Calculated properties

formula & theory & remark & result \\
\hline
the reaction Mo(PF2)(PF3)* → Mo(PF2)* + PF3* on Mo(110) & harmonic transition-state theory on rev-vdW-DF2 & this method missed its lab check on barriers; no saddle was found on the path & log10 of the forward rate constant in s⁻¹ (200 °C) 8.5; log10 of the forward rate constant in s⁻¹ (300 °C) 9.4; log10 of the forward rate constant in s⁻¹ (400 °C) 10.1; log10 of the backward rate constant in s⁻¹ (300 °C, per site at unit coverages) 12.5 \\
elementary step C$_2$H$_5$* + * → CH$_3$CH* + H* on Ru(10$\bar{1}$5) & harmonic transition-state theory on optB88-vdW//rev-vdW-DF2 & the same calculation in rev-vdW-DF2 missed its lab check on barriers & log10 of the forward rate constant in s⁻¹ (200 °C) 9.7; log10 of the forward rate constant in s⁻¹ (300 °C) 10.4; log10 of the forward rate constant in s⁻¹ (400 °C) 10.9; log10 of the backward rate constant in s⁻¹ (300 °C, per site at unit coverages) 6.8 \\
the reaction O3* → O2* + O* on Cu(111) & harmonic transition-state theory on rev-vdW-DF2 & this method missed its lab check on barriers; it probably has a faster way to split & log10 of the forward rate constant in s⁻¹ (200 °C) 12.7; log10 of the forward rate constant in s⁻¹ (300 °C) 12.8; log10 of the forward rate constant in s⁻¹ (400 °C) 12.8; log10 of the backward rate constant in s⁻¹ (300 °C, per site at unit coverages) -1.1; log10 of the reaction probability per collision from the gas (300 °C) 0.0 \\
elementary step C$_2$H$_4$* → 2CH$_2$* on the Ir(211) surface & harmonic transition-state theory on RPBE//rev-vdW-DF2 & - & log10 of the forward rate constant in s⁻¹ (200 °C) 2.5; log10 of the forward rate constant in s⁻¹ (300 °C) 4.4; log10 of the forward rate constant in s⁻¹ (400 °C) 5.7; log10 of the backward rate constant in s⁻¹ (300 °C, per site at unit coverages) 1.4; log10 of the reaction probability per collision from the gas (300 °C) -1.0 \\
CH$_3$I(a) → CH$_3$(a) + I(a) on the Si-terminated (112) face of the tetragonal polymorph of MoSi$_2$ & harmonic transition-state theory on RPBE//rev-vdW-DF2 & - & log10 of the forward rate constant in s⁻¹ (200 °C) 6.2; log10 of the forward rate constant in s⁻¹ (300 °C) 7.2; log10 of the forward rate constant in s⁻¹ (400 °C) 7.9; log10 of the backward rate constant in s⁻¹ (300 °C, per site at unit coverages) -10.5; log10 of the reaction probability per collision from the gas (300 °C) -7.8 \\
Ta(NH$_3$)Cl$_4$* → Ta(NH$_3$)Cl$_3$* + Cl* on the N-terminated ε-TaN(10$\bar{1}$1) surface & harmonic transition-state theory on RPBE//rev-vdW-DF2 & the saddle is mainly another motion than the bond's breaking & log10 of the forward rate constant in s⁻¹ (200 °C) 10.7; log10 of the forward rate constant in s⁻¹ (300 °C) 11.1; log10 of the forward rate constant in s⁻¹ (400 °C) 11.4; log10 of the backward rate constant in s⁻¹ (300 °C, per site at unit coverages) 2.7 \\
the reaction CCHCHC* + O* → CCHCC* + OH* on Co(0001) & harmonic transition-state theory on rev-vdW-DF2 & this method missed its lab check on barriers & log10 of the forward rate constant in s⁻¹ (200 °C, per site at unit coverages) -4.7; log10 of the forward rate constant in s⁻¹ (300 °C, per site at unit coverages) -1.6; log10 of the forward rate constant in s⁻¹ (400 °C, per site at unit coverages) 0.7; log10 of the backward rate constant in s⁻¹ (300 °C, per site at unit coverages) 3.6 \\
RhCl* → Rh* + Cl* on Rh(211) & harmonic transition-state theory on rev-vdW-DF2 & this method missed its lab check on barriers & log10 of the forward rate constant in s⁻¹ (200 °C) 10.4; log10 of the forward rate constant in s⁻¹ (300 °C) 10.8; log10 of the forward rate constant in s⁻¹ (400 °C) 11.1; log10 of the backward rate constant in s⁻¹ (300 °C, per site at unit coverages) 10.4 \\
decomposition Al(CH$_3$)$_2$BrCl* → Al(CH$_3$)$_2$Br* + Cl* over Al-terminated γ-TiAl(110) & harmonic transition-state theory on r2SCAN+rVV10//rev-vdW-DF2 & the same calculation in rev-vdW-DF2 missed its lab check on barriers; no saddle, as the path falls straight to the products; the slab's lower magnetic state isn't used & log10 of the forward rate constant in s⁻¹ (200 °C) 5.6; log10 of the forward rate constant in s⁻¹ (300 °C) 6.7; log10 of the forward rate constant in s⁻¹ (400 °C) 7.5; log10 of the backward rate constant in s⁻¹ (300 °C, per site at unit coverages) 6.0 \\
surface reaction SiH$_3$CH$_3$(a) → CH$_3$(a) + SiH$_3$(a) over Si-terminated IrSi(011) (axes b < a < c) & harmonic transition-state theory on RPBE//rev-vdW-DF2 & it probably has a faster way to split; further bonds break past the saddle; the reactant is unbound in this method, so this means little & log10 of the forward rate constant in s⁻¹ (200 °C) -6.1; log10 of the forward rate constant in s⁻¹ (300 °C) -2.9; log10 of the forward rate constant in s⁻¹ (400 °C) -0.7 \\